| formula | space group | system | theory | remark | result |
|---|---|---|---|---|---|
| gaseous Pb(OH)⁻ | - | triplet, anion of: hydroxolead | ωB97X-D3(BJ) | - | ω$_{harm}$ (mode 1 of 3, numbered by increasing wavenumber) 416 cm^-1; ω$_{harm}$ (mode 2 of 3, numbered by increasing wavenumber) 671 cm^-1; ω$_{harm}$ (mode 3 of 3, numbered by increasing wavenumber) 3882 cm^-1 |
| GaAs(110), with one OH on each top Ga and one H on each top As | - | etch step *Ga + *AsH2 + HCl(g) → *Ga-Cl + AsH3(g) (HCl turning AsH2 into AsH3; once the site has reacted with 1 HCl), in-plane supercell area: 1.35 nm2 | r2SCAN+rVV10 | not checked against measurements; a surface atom is also pulled from its site; the surface is metastable, as it has a lower form | energy of reaction between the separated reactants and the separated products 0.17 eV; reaction energy with products still adsorbed, relative to the separated reactants 0.02 eV |
| β-Ga$_{2}$O$_{3}$ | C2/m | substitutional carbon on the oxygen site (C$_\text{O}$), 3-fold Ga-coordinated O site, mean distance 1.87 Å, total magnetic moment 1 μB for q = +5 and 0 μB for q = +4 | HISS | it has rearranged away from the named sites; the same atoms are lower as another defect; an unsure charge correction; the host also self-traps holes; such values missed their lab check | vertical excitation energy from the VBM to the defect level, initial charge state +5 3.72 eV |
| monoclinic HfO$_{2}$ | - | vacancy-assisted diffusion of substitutional sulfur on oxygen sites, path: the lowest for long-range travel within one plane, charge +2 | hybrid DFT (HSE06) | a rival form or path lies close; not checked against measurements | minimum eigenvalue of ΔP$_{ij}$ = P$_{ij}$(saddle) − ⟨P$_{ij}$(ground state)⟩, averaged over orientations, P being the elastic dipole tensor (positive for expansion) 0.8 eV; middle principal value of the elastic dipole difference between the transition state and the orientational average of the ground state, positive for expansion 7.3 eV; ΔP$_{max}$, largest principal elastic dipole of the transition state after subtracting the orientation-averaged ground-state dipole (positive for dilatation of the crystal) 12.0 eV |
| cleavage of a bond to H in SiHOCH(CH$_{2}$N(CH$_{3}$)$_{2}$)(CH$_{3}$)* forming SiOCH(CH$_{2}$N(CH$_{3}$)$_{2}$)(CH$_{3}$)* and H* on nickel (111) | - | - | harmonic transition-state theory on r2SCAN+rVV10//rev-vdW-DF2 | the same calculation in rev-vdW-DF2 missed its lab check on barriers | log10(k$_{1}$/s⁻¹), forward step, T = 200 °C 12.7; log10(k$_{1}$/s⁻¹), forward step, T = 300 °C 12.8; log10(k$_{1}$/s⁻¹), forward step, T = 400 °C 12.9; log10 of the reverse rate constant in s⁻¹ at 300 °C, per site at unit coverages 10.1 |
| rhombohedral YOF | R$\bar{3}$m | nitrogen interstitial defect (N$_\text{i}$) | DFT (r2SCAN) | the guest may have taken a host atom's site | shortest N–Y separation, defect charge -3 2.18 Å |
| gas-phase dissociative ionization e⁻ + SiH3(Me-amd) → SiH2(Me-amd) + H⁺ + 2 e⁻ | - | Me-amd: N,N'-dimethylacetamidinato | ωB97M-V//ωB97X-D3(BJ) | not checked against measurements | thermochemical threshold at 0 K 17.36 eV |
| amorphous In-Ga-Zn oxide (In:Ga:Zn = 10:1:1) | - | H atom (of a hydroxyl; nearest O at 0.972 and 2.59 Å; its O has Zn at 2.06 Å (which has 4 O), In at 2.24 Å (6 O), In at 2.30 Å (6 O)) at interstitial H (charge -1; as a hydroxyl; nearest metals Zn at 2.5 Å, In at 2.6 Å, In at 2.7 Å, In at 3.4 Å and In at 3.6 Å) | LAK on r2SCAN geometries | such values missed their lab check, which had only other elements; a learned potential made the glass; it may ionize in a larger cell; metals trap two of the electrons, and in HSE06 such forms are almost never as stable as charge +1; includes a lasting rearrangement of the glass | quadrupolar coupling C_Q(²H) 0.286 MHz; quadrupole asymmetry parameter η 0.02 |
| gaseous ReO2(NH2) | - | name: amidodioxorhenium | ωB97M-V//ωB97X-D3(BJ) | - | Re(5d) character of the attached electron's orbital at the anion's equilibrium geometry 71 %; O(2p) character of the attached electron's orbital at the anion's equilibrium geometry 16 %; Re(6s) character of the attached electron's orbital at the anion's equilibrium geometry 6 %; fraction of the relaxed anion's excess-electron orbital outside the occupied free-atom shells 4 %; r$_{rms}$ of the extra electron's orbital in the relaxed anion 1.4 Å |
| alpha-Al2O3 | R-3c | N on O's site next to a vacancy of O, charge 0, spin 1/2, about C1 symmetry, nucleus: O with 4 Al at 1.85 to 1.97 Å, 3.26 Å from the atom with the most spin | r2SCAN on HSE06 geometries | in a test radical the isotropic part was over 25% off the all-electron value | ¹⁷O isotropic hyperfine coupling constant -15.1 MHz; ¹⁷O dipolar hyperfine coupling T (A∥ = a$_{iso}$ + 2T) -3.26 MHz |
| 4H polytype of SiC (P6₃mc) in which boron occupies 0.781% of the carbon sites (3.8×10²⁰ dopants per cm³) | - | periodic neutral impurity centers of 3m symmetry, pseudo-cubic site with a first shell of 4 Si, pristine r2SCAN lattice vectors, non-SOC calculation | LAK on r2SCAN geometries | not checked against measurements; another form is close in energy, and other methods may prefer it; its carriers are neither clearly free nor bound; the valence band edge is ill-defined | calculated average energy above E$_{v}$ of the dopant-induced gap band in the majority-spin channel 0.06 eV; calculated lowest energy of the dopant-induced majority-spin band in the gap, referenced to the top of the valence band -0.10 eV; calculated top of the majority-spin in-gap impurity band relative to the VBM 0.15 eV; electron filling of the in-gap majority-spin dopant band 85 %; B-projected weight of the in-gap impurity band (majority spin) 13 %; contribution of the atoms neighboring B to the majority-spin in-gap impurity band 13 % |
| diamond cubic Si | Fd$\bar{3}$m | carbon–platinum defect pair (C$_\text{i}$–Pt$_\text{Si}$), charge -1, spin 1/2, about Cs symmetry, nucleus: Si with 4 Si at 2.34 to 2.36 Å, 3.24 Å from the atom with the most spin, mean of 2 alike | PBEsol on HSE06 geometries | another electronic state than HSE06's | Voronoi spin population of the atom 0.004 electrons |
| a free-standing (101) film of 12 cation layers cut from polar orthorhombic (Pca21) ZrO2 | - | polar axis c, with 3 H2O taken up on each face and 1 × (H⁺ taken off on the positive face and H⁺ added on the negative face) per 37 Å² cell | r2SCAN+rVV10 | not checked against measurements | layer-averaged bond length for cation layer 7 (layer 1 at the positive polar face) 2.148 Å; layer-averaged bond length for cation layer 8 (layer 1 at the positive polar face) 2.148 Å; layer-averaged bond length for cation layer 9 (layer 1 at the positive polar face) 2.148 Å; layer-averaged bond length for cation layer 10 (layer 1 at the positive polar face) 2.146 Å; layer-averaged bond length for cation layer 11 (layer 1 at the positive polar face) 2.143 Å; layer-averaged bond length for cation layer 12 (layer 1 at the positive polar face) 2.138 Å |
| amorphous phase of In-Ga-Zn-O with 1:3:2 cation stoichiometry | - | Zn atom (neighbours O at 1.87, 1.96, 2.05 and 2.08 Å; nearest metal Ga at 2.79 Å; 2.65 Å from the defect) at interstitial H (charge +1; as a hydroxyl; nearest metals Ga at 2.5 Å, Zn at 2.6 Å, Zn at 2.6 Å, Zn at 2.7 Å and Zn at 2.7 Å) | HSE06 ΔSCF on r2SCAN geometries | not checked against measurements; a learned potential made the glass; without the cell's charged background, about 0.2 eV higher per unit of positive charge | zinc 2p core-level binding energy minus its mean value in the film without defects 0.37 eV |
| clean Cu(111) surface | - | full inhibitor layer of bis(dimethylamino)dimethylsilane (bound by SiMe2(NMe2)2 → SiC6H17N2* + ½ H2), in-plane cell area 1.48 nm², areal density of 2.0 molecules/nm² | r2SCAN+rVV10 | this method missed its lab check on layers' densities and losses; the full layer is unfavourable at 200 °C and 100 Pa; this layer may not form | mean per-molecule reaction energy (ΔE) -0.14 eV; energy change on re-adsorption of the most loosely bound inhibitor molecule 0.00 eV |
| MgO | Fm-3m | interstitial H next to interstitial H, charge 0, C3v symmetry, local vibrational mode: the 2nd highest of 4, a hindered rotation of H2, far from harmonic, 2-fold degenerate | DFT (r2SCAN) | the structure may be metastable in r2SCAN; the structure changed as it relaxed | mode kinetic energy fraction on the second of the defect's two H atoms 0.78; mode kinetic energy fraction on one of the two defect H atoms 0.21 |
| a-InGaZnO$_{4}$ cooled at a rate of 270 × 10¹² K/s | - | O atom (neighbours Zn at 1.91 Å (which has 4 O), Zn at 1.95 Å (3 O), Zn at 2.05 Å (4 O), In at 2.23 Å (5 O); 2.68 Å from the defect) at an O vacancy (charge 0; the missing O was bonded to 2 In, 1 Ga and 1 Zn; nearest metals Ga at 1.6 Å, In at 1.9 Å, Zn at 2.0 Å, In at 2.3 Å and In at 3.6 Å), 1 eV broadening, energies calibrated against the measured ZnO peak | r2SCAN with a full core hole | not checked against measurements; a learned potential made the glass | cross section at the 1st of 2 maxima in the O K-edge NEXAFS spectrum 1.12 Mb; O K-edge absorption cross section at the 2nd of 2 peaks 0.42 Mb |
| holes self-trapped as a peroxide in the +2 charge state in amorphous indium zinc oxide (In:Zn atomic ratio 1:2) | - | on atoms within a few Å of an O site at the VBM, initial O–Zn bond lengths 1.93, 1.97, 2.00 and 2.03 Å | DD-PBE0 | a learned potential made the glass; not checked against measurements, and a related check on crystals missed; one site in one model | transition level ε(2+/0) measured down from the CBM 1.97 eV; transition level ε(2+/0) measured from the VBM 0.95 eV |
| the gas-phase dissociation TiF3(NH3) → TiF2(NH3) + F | - | - | ωB97M-V//ωB97X-D3(BJ) | not checked against measurements | bond dissociation energy at 0 K 6.11 eV |
| bare TiN(100) | - | tetrakis(dimethylamido)molybdenum adsorbed on a full inhibitor layer of acetic acid (bound by AcOH → C2H3O2* + ½ H2; 5.6 per nm²), less one molecule per cell,, 1.78 nm² cell, gas at 10 Pa | transition-state theory on optB88-vdW//r2SCAN+rVV10 | not checked against measurements; its electronic state is in doubt; with estimated vibrations | log10 of the equilibrium fractional coverage by the intact molecule at 250 °C, ignoring reactions -2.9 |
| CH$_{3}$CH$_{2}$CH$_{2}$CH$_{3}$* -> CH$_{3}$CH$_{2}$CH$_{2}$CH$_{2}$* + H* on γ-TiAl(110) with Al termination | - | - | harmonic transition-state theory on r2SCAN+rVV10//rev-vdW-DF2 | the same calculation in rev-vdW-DF2 missed its lab check on barriers; the slab's lower magnetic state isn't used | log10(k$_{1}$/s⁻¹), forward step, T = 200 °C -2.9; log10(k$_{1}$/s⁻¹), forward step, T = 300 °C -0.3; log10(k$_{1}$/s⁻¹), forward step, T = 400 °C 1.5; log10 of the reaction probability per incident gas molecule at 300 °C -13.2 |
| β-Si3N4 | P63/m | Cr on Si's site, charge -1, spin 3/2, about Cs symmetry, nucleus: Si with 4 N at 1.70 to 1.75 Å, 3.13 Å from the atom with the most spin, mean of 2 alike | DD-PBE0 on HSE06 geometries | the isotropic part lacks core polarization | isotropic ²⁹Si hyperfine parameter A$_{iso}$ -10.2 MHz; A$_{dip}$(²⁹Si) (A∥ = A$_{iso}$ + 2A_dip) -0.88 MHz |
| Gd in place of Zr at the 180° domain wall on (010) in polar orthorhombic (Pca21) ZrO2 | - | with the tetragonal pattern kept and the polar layers in register, charge -1, defect at (0, 0, 0) of the non-polar parent's cell, one defect per 54 Å² of wall, wall moving with oxygen staying in its cation tetrahedron | HSE06 on r2SCAN+rVV10 geometries | not checked against measurements | E$_{b}$ of the pristine domain wall (same wall area) 0.041 eV |
| the reaction SiI3CH3* → SiI2CH3* + I* on Si-terminated C49-TiSi2(021) (axes a < c < b) | - | - | r2SCAN+rVV10//rev-vdW-DF2 | not checked against measurements | reaction energy for separately adsorbed reactants and products -1.63 eV |